Calculated properties

r2SCAN+rVV10 gives C₁₃H₁₉N₃O₂ (No. 4) a hole effective mass along the b axis of 13 m₀ and a hole mass along the a-axis of 16 m₀.